DFT results

Y2Pt2In (space group P4/mbm), +1.5% biaxial strain in the (001) plane
functional: r2SCAN+SOC
volume: 22.3 Å³ per atom

FeMn (space group P-3m1)
functional: r2SCAN
volume: 10.2 Å³ per atom